With DFT (r2SCAN), we obtain for interstitial Ar in wurtzite AlN in P63mc a r$_{min}$(Ar–Al), charge state q = +2 of 2.24 Å, a r$_{min}$(Ar–N), charge state q = +1 of 2.05 Å and a r$_{min}$(Ar–Al), charge state q = 0 of 2.06 Å.